CrNiF₆ (chromium nickel fluoride) (space group R3̄), Cl at the F position, 1 in 24; HSE; substitution energy 2.7 eV